According to rev-vdW-DF2, a coherent epitaxial Rh film on Pd(110) (remark: the same calculation in r2SCAN+rVV10 missed its lab check on wetting) has a differential formation energy per atom of monolayer 1, unstrained bulk metal reference (wetting if negative) of 0.64 eV, a per-atom energy of added monolayer 2 with the unstrained bulk metal as zero of 0.02 eV, a per-atom energy of added monolayer 3 with the unstrained bulk metal as zero of 0.04 eV, a change in surface energy on adding the first monolayer, relative to the bulk metal of 0.95 J/m^2, a binding energy per atom of the first monolayer relative to free atoms (positive = bound) of 5.47 eV and a first-monolayer subsurface energy relative to the surface overlayer, per atom (negative if burial is favoured) of -0.33 eV. At the r2SCAN+rVV10 level, a coherent epitaxial Ag film on Hf(0001) (remark: this method missed its lab check on wetting; the slab's magnetism may be an artefact) shows a differential formation energy per atom of monolayer 1, unstrained bulk metal reference (wetting if negative) of -0.40 eV, a per-atom energy of added monolayer 2 with the unstrained bulk metal as zero of 0.16 eV, a per-atom energy of added monolayer 3 with the unstrained bulk metal as zero of 0.20 eV, a change in surface energy on adding the first monolayer, relative to the bulk metal of -0.73 J/m^2, a binding energy per atom of the first monolayer relative to free atoms (positive = bound) of 3.57 eV and a first-monolayer subsurface energy relative to the surface overlayer, per atom (negative if burial is favoured) of 0.96 eV. According to rev-vdW-DF2, a coherent epitaxial Ir film on Nb(100) (remark: the same calculation in r2SCAN+rVV10 missed its lab check on wetting) has a differential formation energy per atom of monolayer 1, unstrained bulk metal reference (wetting if negative) of -1.03 eV, a per-atom energy of added monolayer 2 with the unstrained bulk metal as zero of 0.98 eV, a per-atom energy of added monolayer 3 with the unstrained bulk metal as zero of 0.41 eV, a change in surface energy on adding the first monolayer, relative to the bulk metal of -1.52 J/m^2, a binding energy per atom of the first monolayer relative to free atoms (positive = bound) of 8.74 eV and a first-monolayer subsurface energy relative to the surface overlayer, per atom (negative if burial is favoured) of 0.32 eV. At the GGA-PBEsol level, a coherent epitaxial V film on Ta(100) (remark: the same calculation in r2SCAN+rVV10 missed its lab check on wetting) shows a differential formation energy per atom of monolayer 1, unstrained bulk metal reference (wetting if negative) of 0.03 eV, a per-atom energy of added monolayer 2 with the unstrained bulk metal as zero of 0.20 eV, a per-atom energy of added monolayer 3 with the unstrained bulk metal as zero of 0.16 eV, a change in surface energy on adding the first monolayer, relative to the bulk metal of 0.05 J/m^2 and a first-monolayer subsurface energy relative to the surface overlayer, per atom (negative if burial is favoured) of 0.02 eV. According to r2SCAN+rVV10, pseudomorphic Re on bare TiC(100) (remark: this method missed its lab check on wetting) has a differential formation energy per atom of monolayer 1, unstrained bulk metal reference (wetting if negative) of 1.99 eV, a per-atom energy of added monolayer 2 with the unstrained bulk metal as zero of -1.03 eV, a per-atom energy of added monolayer 3 with the unstrained bulk metal as zero of 0.81 eV, a change in surface energy on adding the first monolayer, relative to the bulk metal of 3.42 J/m^2 and a binding energy per atom of the first monolayer relative to free atoms (positive = bound) of 5.97 eV. At the r2SCAN+rVV10 level, a coherent epitaxial Al film on Mo(110) (remark: this method missed its lab check on wetting) shows a differential formation energy per atom of monolayer 1, unstrained bulk metal reference (wetting if negative) of -0.87 eV, a per-atom energy of added monolayer 2 with the unstrained bulk metal as zero of -0.17 eV, a per-atom energy of added monolayer 3 with the unstrained bulk metal as zero of 0.06 eV, a change in surface energy on adding the first monolayer, relative to the bulk metal of -1.99 J/m^2, a binding energy per atom of the first monolayer relative to free atoms (positive = bound) of 4.61 eV and a first-monolayer subsurface energy relative to the surface overlayer, per atom (negative if burial is favoured) of 0.82 eV. According to GGA-PBEsol, pseudomorphic Os/TiN(111) with a clean, Ti-terminated substrate (remark: the same calculation in r2SCAN+rVV10 missed its lab check on wetting; the slab's magnetism may be an artefact) has a differential formation energy per atom of monolayer 1, unstrained bulk metal reference (wetting if negative) of 0.34 eV, a per-atom energy of added monolayer 2 with the unstrained bulk metal as zero of 0.91 eV, a per-atom energy of added monolayer 3 with the unstrained bulk metal as zero of 0.39 eV, a change in surface energy on adding the first monolayer, relative to the bulk metal of 0.70 J/m^2 and a binding energy per atom of the first monolayer relative to free atoms (positive = bound) of 9.12 eV. According to RPBE, a coherent epitaxial Pt film on W(100) (remark: the same calculation in r2SCAN+rVV10 missed its lab check on wetting) has a differential formation energy per atom of monolayer 1, unstrained bulk metal reference (wetting if negative) of -1.40 eV, a per-atom energy of added monolayer 2 with the unstrained bulk metal as zero of -0.15 eV, a per-atom energy of added monolayer 3 with the unstrained bulk metal as zero of 0.36 eV, a change in surface energy on adding the first monolayer, relative to the bulk metal of -2.19 J/m^2, a binding energy per atom of the first monolayer relative to free atoms (positive = bound) of 6.22 eV and a first-monolayer subsurface energy relative to the surface overlayer, per atom (negative if burial is favoured) of 2.02 eV. According to rev-vdW-DF2, a coherent epitaxial Re film on Ir(111) (remark: the same calculation in r2SCAN+rVV10 missed its lab check on wetting) has a differential formation energy per atom of monolayer 1, unstrained bulk metal reference (wetting if negative) of 0.11 eV, a per-atom energy of added monolayer 2 with the unstrained bulk metal as zero of -0.19 eV, a per-atom energy of added monolayer 3 with the unstrained bulk metal as zero of -0.03 eV, a change in surface energy on adding the first monolayer, relative to the bulk metal of 0.28 J/m^2, a binding energy per atom of the first monolayer relative to free atoms (positive = bound) of 7.97 eV and a first-monolayer subsurface energy relative to the surface overlayer, per atom (negative if burial is favoured) of -0.75 eV. At the r2SCAN+rVV10 level, a coherent epitaxial Ag film on Rh(110) (remark: this method missed its lab check on wetting; the slab's magnetism may be an artefact) shows a differential formation energy per atom of monolayer 1, unstrained bulk metal reference (wetting if negative) of -0.44 eV, a per-atom energy of added monolayer 2 with the unstrained bulk metal as zero of -0.02 eV, a per-atom energy of added monolayer 3 with the unstrained bulk metal as zero of 0.05 eV, a change in surface energy on adding the first monolayer, relative to the bulk metal of -0.70 J/m^2, a binding energy per atom of the first monolayer relative to free atoms (positive = bound) of 3.61 eV and a first-monolayer subsurface energy relative to the surface overlayer, per atom (negative if burial is favoured) of 1.27 eV. According to RPBE, a coherent epitaxial W film on Nb(100) (remark: the same calculation in r2SCAN+rVV10 missed its lab check on wetting) has a differential formation energy per atom of monolayer 1, unstrained bulk metal reference (wetting if negative) of 0.84 eV, a per-atom energy of added monolayer 2 with the unstrained bulk metal as zero of 0.11 eV, a per-atom energy of added monolayer 3 with the unstrained bulk metal as zero of 0.20 eV, a change in surface energy on adding the first monolayer, relative to the bulk metal of 1.22 J/m^2, a binding energy per atom of the first monolayer relative to free atoms (positive = bound) of 6.81 eV and a first-monolayer subsurface energy relative to the surface overlayer, per atom (negative if burial is favoured) of -0.82 eV. At the GGA-PBEsol level, pseudomorphic Rh on TiN(111), with a full layer of O in the places of the next N (remark: the same calculation in r2SCAN+rVV10 missed its lab check on wetting; an idealized termination) shows a differential formation energy per atom of monolayer 1, unstrained bulk metal reference (wetting if negative) of 2.32 eV, a per-atom energy of added monolayer 2 with the unstrained bulk metal as zero of 0.17 eV, a per-atom energy of added monolayer 3 with the unstrained bulk metal as zero of 0.34 eV, a change in surface energy on adding the first monolayer, relative to the bulk metal of 4.82 J/m^2 and a binding energy per atom of the first monolayer relative to free atoms (positive = bound) of 4.35 eV. At the r2SCAN+rVV10 level, pseudomorphic Ir on Fe(100) (remark: this method missed its lab check on wetting) shows a differential formation energy per atom of monolayer 1, unstrained bulk metal reference (wetting if negative) of -0.01 eV, a per-atom energy of added monolayer 2 with the unstrained bulk metal as zero of 0.55 eV, a per-atom energy of added monolayer 3 with the unstrained bulk metal as zero of 0.02 eV, a change in surface energy on adding the first monolayer, relative to the bulk metal of -0.02 J/m^2, a binding energy per atom of the first monolayer relative to free atoms (positive = bound) of 7.59 eV and a first-monolayer subsurface energy relative to the surface overlayer, per atom (negative if burial is favoured) of -0.24 eV. At the rev-vdW-DF2 level, a coherent epitaxial Fe film on Cu(110) (remark: the same calculation in r2SCAN+rVV10 missed its lab check on wetting) shows a differential formation energy per atom of monolayer 1, unstrained bulk metal reference (wetting if negative) of 0.88 eV, a per-atom energy of added monolayer 2 with the unstrained bulk metal as zero of 0.01 eV, a per-atom energy of added monolayer 3 with the unstrained bulk metal as zero of 0.12 eV, a change in surface energy on adding the first monolayer, relative to the bulk metal of 1.53 J/m^2, a binding energy per atom of the first monolayer relative to free atoms (positive = bound) of 4.15 eV and a first-monolayer subsurface energy relative to the surface overlayer, per atom (negative if burial is favoured) of -0.32 eV. At the GGA-PBEsol level, a coherent epitaxial Fe film on Pt(111) (remark: the same calculation in r2SCAN+rVV10 missed its lab check on wetting) shows a differential formation energy per atom of monolayer 1, unstrained bulk metal reference (wetting if negative) of 0.30 eV, a per-atom energy of added monolayer 2 with the unstrained bulk metal as zero of 0.20 eV, a per-atom energy of added monolayer 3 with the unstrained bulk metal as zero of 0.29 eV, a change in surface energy on adding the first monolayer, relative to the bulk metal of 0.72 J/m^2, a binding energy per atom of the first monolayer relative to free atoms (positive = bound) of 5.36 eV and a first-monolayer subsurface energy relative to the surface overlayer, per atom (negative if burial is favoured) of -0.92 eV. At the GGA-PBEsol level, pseudomorphic Co on monolayer h-BN (remark: the same calculation in r2SCAN+rVV10 missed its lab check on wetting) shows a differential formation energy per atom of monolayer 1, unstrained bulk metal reference (wetting if negative) of 1.81 eV, a per-atom energy of added monolayer 2 with the unstrained bulk metal as zero of -0.46 eV, a per-atom energy of added monolayer 3 with the unstrained bulk metal as zero of 0.06 eV, a change in surface energy on adding the first monolayer, relative to the bulk metal of 5.34 J/m^2 and a binding energy per atom of the first monolayer relative to free atoms (positive = bound) of 4.01 eV. According to r2SCAN+rVV10, W grown pseudomorphically on clean θ-TaN(0001) with Ta termination (remark: this method missed its lab check on wetting; the slab's magnetism may be an artefact) has a differential formation energy per atom of monolayer 1, unstrained bulk metal reference (wetting if negative) of 0.42 eV, a per-atom energy of added monolayer 2 with the unstrained bulk metal as zero of 0.23 eV, a per-atom energy of added monolayer 3 with the unstrained bulk metal as zero of 0.40 eV, a change in surface energy on adding the first monolayer, relative to the bulk metal of 0.90 J/m^2 and a binding energy per atom of the first monolayer relative to free atoms (positive = bound) of 7.93 eV. At the rev-vdW-DF2 level, a coherent epitaxial Au film on V(100) (remark: the same calculation in r2SCAN+rVV10 missed its lab check on wetting) shows a differential formation energy per atom of monolayer 1, unstrained bulk metal reference (wetting if negative) of -0.98 eV, a per-atom energy of added monolayer 2 with the unstrained bulk metal as zero of -0.08 eV, a per-atom energy of added monolayer 3 with the unstrained bulk metal as zero of 0.06 eV, a change in surface energy on adding the first monolayer, relative to the bulk metal of -1.78 J/m^2, a binding energy per atom of the first monolayer relative to free atoms (positive = bound) of 4.35 eV and a first-monolayer subsurface energy relative to the surface overlayer, per atom (negative if burial is favoured) of 1.32 eV. According to rev-vdW-DF2, pseudomorphic Cu on bare TaC(100) (remark: the same calculation in r2SCAN+rVV10 missed its lab check on wetting) has a differential formation energy per atom of monolayer 1, unstrained bulk metal reference (wetting if negative) of 0.61 eV, a per-atom energy of added monolayer 2 with the unstrained bulk metal as zero of -0.20 eV, a per-atom energy of added monolayer 3 with the unstrained bulk metal as zero of 0.11 eV, a change in surface energy on adding the first monolayer, relative to the bulk metal of 0.99 J/m^2 and a binding energy per atom of the first monolayer relative to free atoms (positive = bound) of 2.99 eV. According to GGA-PBEsol, a coherent epitaxial Co film on Cu(100) (remark: the same calculation in r2SCAN+rVV10 missed its lab check on wetting) has a differential formation energy per atom of monolayer 1, unstrained bulk metal reference (wetting if negative) of 0.73 eV, a per-atom energy of added monolayer 2 with the unstrained bulk metal as zero of -0.09 eV, a per-atom energy of added monolayer 3 with the unstrained bulk metal as zero of 0.09 eV, a change in surface energy on adding the first monolayer, relative to the bulk metal of 1.84 J/m^2, a binding energy per atom of the first monolayer relative to free atoms (positive = bound) of 5.09 eV and a first-monolayer subsurface energy relative to the surface overlayer, per atom (negative if burial is favoured) of -0.32 eV. At the r2SCAN+rVV10 level, pseudomorphic Ta on Au(100) (remark: this method missed its lab check on wetting) shows a differential formation energy per atom of monolayer 1, unstrained bulk metal reference (wetting if negative) of 1.14 eV, a per-atom energy of added monolayer 2 with the unstrained bulk metal as zero of -0.41 eV, a per-atom energy of added monolayer 3 with the unstrained bulk metal as zero of 0.26 eV, a change in surface energy on adding the first monolayer, relative to the bulk metal of 2.17 J/m^2, a binding energy per atom of the first monolayer relative to free atoms (positive = bound) of 7.17 eV and a first-monolayer subsurface energy relative to the surface overlayer, per atom (negative if burial is favoured) of -1.33 eV. According to GGA-PBEsol, a coherent epitaxial Re film on Ta(100) (remark: the same calculation in r2SCAN+rVV10 missed its lab check on wetting) has a differential formation energy per atom of monolayer 1, unstrained bulk metal reference (wetting if negative) of 0.25 eV, a per-atom energy of added monolayer 2 with the unstrained bulk metal as zero of 0.38 eV, a per-atom energy of added monolayer 3 with the unstrained bulk metal as zero of 0.16 eV, a change in surface energy on adding the first monolayer, relative to the bulk metal of 0.37 J/m^2, a binding energy per atom of the first monolayer relative to free atoms (positive = bound) of 8.54 eV and a first-monolayer subsurface energy relative to the surface overlayer, per atom (negative if burial is favoured) of -0.69 eV. According to RPBE, a coherent epitaxial Re film on Hf(0001) (remark: the same calculation in r2SCAN+rVV10 missed its lab check on wetting; the slab's magnetism may be an artefact) has a differential formation energy per atom of monolayer 1, unstrained bulk metal reference (wetting if negative) of 1.14 eV, a per-atom energy of added monolayer 2 with the unstrained bulk metal as zero of 0.67 eV, a per-atom energy of added monolayer 3 with the unstrained bulk metal as zero of 0.74 eV, a change in surface energy on adding the first monolayer, relative to the bulk metal of 2.01 J/m^2, a binding energy per atom of the first monolayer relative to free atoms (positive = bound) of 5.91 eV and a first-monolayer subsurface energy relative to the surface overlayer, per atom (negative if burial is favoured) of -0.83 eV. At the GGA-PBEsol level, a coherent epitaxial Nb film on Rh(100) (remark: the same calculation in r2SCAN+rVV10 missed its lab check on wetting) shows a differential formation energy per atom of monolayer 1, unstrained bulk metal reference (wetting if negative) of -0.24 eV, a per-atom energy of added monolayer 2 with the unstrained bulk metal as zero of -0.11 eV, a per-atom energy of added monolayer 3 with the unstrained bulk metal as zero of 0.23 eV, a change in surface energy on adding the first monolayer, relative to the bulk metal of -0.54 J/m^2 and a first-monolayer subsurface energy relative to the surface overlayer, per atom (negative if burial is favoured) of -0.80 eV.